Computed values

The initial uptake of tetrakis(dimethylamido)hafnium after the inhibitor 1,2,4-triazole (100 Pa; a layer with a one-molecule gap in each cell wherever it stays) on clean tungsten (110) versus OH-terminated amorphous HfO2 (6.7 OH/nm²) (precursor supplied at 10 Pa) was studied in transition-state theory on r²SCAN+rVV10 (no better than guessing on published processes) (remark: this method missed its lab check on sticking probabilities; first steps on ideal surfaces, not a film's selectivity; one patch of a glass that a learned potential made; the limits are for a further step that takes 1 s or no time; this approach missed its lab check on selectivity; uptake on W(110) may be too high), where its lower limit of log10 of the uptake-rate ratio W(110)/HfO2 at 150 °C equals 0.0 and its upper limit of the common logarithm of the uptake rate on W(110) divided by that on HfO2, 150 °C equals 3.2. gaseous Ru(EtCp)Me(CO)⁻ (doublet, anion of: carbonyl(ethylcyclopentadienyl)(methyl)ruthenium) was studied in ωB97X-D3(BJ), where its integrated Hirshfeld spin density on the methyl group equals 0.04 and its integrated spin density on the CO ligand (Hirshfeld partitioning) equals 0.06. Within scalar-relativistic Hartree-Fock, the krypton–silver neutral-atom pair in isolation (lowest potential curve found, separated-atom asymptote set to zero) (remark: not checked against measurements) is found to have an E_int at R = 2.2 Å of 2.125 eV, an E_int at R = 2.4 Å of 1.186 eV, an E_int at R = 2.6 Å of 0.705 eV, an E_int at R = 2.8 Å of 0.442 eV and an E_int at R = 3 Å of 0.287 eV. Within RPBE on r²SCAN geometries, Ta-site Ru in amorphous Ta36Si14N50 (mean across local environments, one per site) (remark: not checked against measurements; a learned potential made the glass; only 1 site gave a value; sites were chosen for an easy hop of the host's atom) is found to have a ΔE‡ for the hop into a neighboring Ta vacancy of 1.13 eV. The reaction SnH2* → Sn* + H2(g) (elimination from an adsorbed fragment; the group's H leaves with one of its own H atoms) bridging neighbouring atoms of two dimers in one row (Si and Si) on otherwise H-terminated Si(001)-(2×1) (A_cell = 2.36 nm²) was studied in r²SCAN+rVV10 (remark: not checked against measurements), where its activation energy equals 1.58 eV and its reverse energy barrier from the product state before desorption equals 1.03 eV. An isolated 1.27 nm thick (10-10) slab of NTa (P-6m2) (Ta-terminated upper face, dissimilar lower face, 10 atomic layers, I ∥ [1-210] at 300 K) was studied in PBEsol + non-self-consistent spin-orbit coupling on rescaled r²SCAN geometries (remark: not checked against measurements; a slightly lower magnetic state may exist), where its ballistic-limit G/W equals 8.32 G₀/nm, its specific ballistic conductance Gb/A equals 0.509 ×10¹⁵ S/m², its ballistic conductance per unit area relative to bulk equals 26.8 and its electrical conductivity normalized to the bulk value for the same constant relaxation time equals 27.2. The reaction O-H* + WOCl4 → O-WOCl3* + HCl on non-crystalline Al2O3 with 7.2 surface OH groups per square nanometer (in-plane cell area 1.11 nm²) was studied in r²SCAN+rVV10 (remark: one patch of a glass that a learned potential made; other bonds change too; the slab has a lower form), where its net Bader charge of the reacting O atom at the TS equals -1.23 e, its net Bader charge of the reacting H atom at the TS equals 0.53 e, its net Bader charge of the reacting W atom at the TS equals 2.75 e and its net Bader charge of the reacting Cl atom at the TS equals -0.61 e. Ge6Lu4Ru7 (Im-3m) (DFT-r2SCAN optimised crystal structure) was studied in r²SCAN + spin-orbit coupling, where its average carrier speed at the Fermi level equals 2.39 ×10⁵ m/s. Within HISS + transition-state theory with a kT/h prefactor, a Si dangling bond (backed by three C) near the interface of Al2O3 on 4H-SiC(0001) (0.8 Å into the 4H-SiC from interface 1, the Si face, (0001), of 4H-SiC against Al2O3, total charge +1, reaction: Si-H + H on an anion → bare Si + H2) (remark: one path at one site in one model; the same calculation in HSE06 missed its lab check) is found to have a log₁₀ of the forward reaction rate (s⁻¹) including zero-point energy at 125 °C of -8.1 and a log₁₀ of the forward reaction rate (s⁻¹) including zero-point energy at 400 °C of 0.7. The reaction O-H* + HfCp2Me2 → O-Hf(C5H5)2Me* + CH4 (HfCp2Me2 = bis(cyclopentadienyl)dimethylhafnium) on non-crystalline TiO2 with 4.1 surface OH groups per square nanometer (A = 1.46 nm², P = 10 Pa) was studied in transition-state theory on HSE06-D3(BJ)//r²SCAN+rVV10 (remark: r2SCAN+rVV10 missed its lab check on sticking probabilities; one patch of a glass that a learned potential made), where its log10 of the net rate per site in s⁻¹ at 150 °C, ignoring competing reactions equals 4.1, its log10 of the net rate per site in s⁻¹ at 250 °C, ignoring competing reactions equals 4.1, its log10 of the net rate per site in s⁻¹ at 350 °C, ignoring competing reactions equals 4.0 and its log10 of the net rate per site in s⁻¹ at 450 °C, ignoring competing reactions equals 3.8. wurtzite AlN co-doped with Zn (4.17% of cation sites) and Ti (4.17% of cation sites) (cell and ions relaxed to zero stress, one Al44Zn2Ti2N48 SQS cell, single ferroelectric domain) was studied in r²SCAN+rVV10, where its clamped-ion piezoelectric coefficient e33 equals -0.51 C m⁻², its ionic contribution to the piezoelectric coefficient e33 equals 2.05 C m⁻² and its C33 (clamped-ion) equals 461 GPa. Within r2SCAN, an In atom (with a share of the trapped electrons; neighbours O at 2.20, 2.21, 2.30, 2.31 and 2.33 Å; nearest metal In at 2.85 Å; 4.74 Å from the defect) at interstitial H (charge -1; as a hydroxyl; nearest metals Zn at 2.6 Å, Ga at 2.6 Å, In at 2.8 Å, Ga at 2.9 Å and Zn at 3.3 Å) in a-InGaZnO (In:Ga:Zn = 3:2:1) (remark: such values missed their lab check, which had only other elements; a learned potential made the glass; metals trap two of the electrons, and in HSE06 such forms are almost never as stable as charge +1; includes a lasting rearrangement of the glass) is found to have a ¹¹⁵In NQCC (C_Q) of 208 MHz and an asymmetry parameter of the nuclear quadrupole interaction of 0.54. CH2COH adsorbed on the Ir(111) surface was studied in rev-vdW-DF2 (remark: this method missed its lab check), where its ΔEf (vs. CH4(g), H2O(g), H2(g)) equals 1.58 eV. Within r2SCAN, an isolated 0.79 nm thick (001) slab of Mo2N (I41/amd) (12 atomic layers, 300 K, current along the more conductive in-plane <100> axis) (remark: not checked against measurements) is found to have a ballistic-limit G/W of 6.97 G₀/nm, a specific ballistic conductance Gb/A of 0.682 ×10¹⁵ S/m², a ballistic conductance per unit area relative to bulk of 0.739 and an electrical conductivity normalized to the bulk value for the same constant relaxation time of 0.945. ZrO2 + 3.12 at.% Ba (cation basis), orthorhombic Pbca, antipolar, with 1.56% of O sites empty to balance the dopant charge (+2% biaxial strain relative to the polar phase's (111) plane, lowest-energy orientation for this phase, one Zr31BaO63 SQS cell) was studied in HSE06 on r²SCAN+rVV10 geometries (remark: not checked against measurements), where its energy above the polar Pca2_1 film equals 3.2 meV per formula unit. Within HSE06 on r²SCAN geometries, an O atom (bonded to 2 In, 1 Ga and 1 Zn; 3.48 Å from the defect) at an O vacancy (charge 0; the missing O was bonded to 3 In; nearest metals In at 1.9 Å, In at 2.0 Å, In at 3.0 Å, Zn at 3.3 Å and In at 3.6 Å) in low-density non-crystalline InGaZnO4 (mass density 4.75 g/cm³) (remark: such values missed their lab check; a learned potential made the glass) is found to have a ¹⁷O quadrupolar coupling constant C_Q of -3.81 MHz.